| Crystal | Space group | System | Theory | Result |
|---|---|---|---|---|
| Ag2TaNbO6 | R3 | -3% biaxial strain in the (0001) plane | PET-MAD-S 1.6 (machine-learned potential) | atomic volume 11.7 Å^3/atom |
| TaS2 | - | sheet | DFT (PBEsol) | WF 5.94 eV |